Simulation summary

Task: estimate the DFT (PBEsol) result for the [-111]-oriented step edge on the (211) face of tungsten [Im-3m, No. 229] (single-layer height, without reconstruction) (remark: the same calculation in r2SCAN+rVV10 missed its lab check; not converged with the slab's thickness or the k-mesh; depends on the convention for the terraces' area, here their perpendicular projection).
Answer: step formation energy per length (extrapolated to an isolated step from terraces 6.7 to 15.6 Å wide) 69.4 meV/Å